Simulation summary

formula & symmetry & theory & calculated bandgap energy [eV] \\
\hline
Ge$_{2}$BiSb$_{3}$Te$_{8}$ & Pm & rev-vdW-DF2 & 0.23 \\